| Crystal | Space group | Functional | Volume [Å³/atom] |
|---|---|---|---|
| Ca₆N₃Br₂Cl | #164 | r2SCAN | 19.9 |